Ca2HfPt7P3 in F222; TM; density of states N(E) averaged over approximately EF ± 0.4 eV 0.334 states/eV per atom